Computed values

| Compound | Symmetry | System | Functional | Result |
|---|---|---|---|---|
| chalcopyrite cadmium silicon arsenide | - | - | PBEsol | volume 23.7 Å³ per atom |
| AlInN₅Sc₃(010) | No. 44 | 6.7 Å film | HSE06 | ionization energy 4.52 eV |